compound	space group	theory	result
NbMn₂(211)	I4/mmm, tetragonal	r²SCAN+rVV10	vacuum work function 3.96 eV
Sr₂RhO₅	Pna2₁, orthorhombic	HSE06	calculated bandgap 1.58 eV